Computed values

## Ga<sub>2</sub>Te<sub>3</sub> [Cc]
HSEsol results
formation energy: -0.40 eV/atom
expt.: Ga2Te3 (F-43m): formation enthalpy = -199 kJ/mol (298 K, calorimetry)